ZrTl₂S₃ (space group No. 11) by HSE06 with spin–orbit coupling → intrinsic carrier concentration ni at T = 900 K 2.7e+16 cm⁻³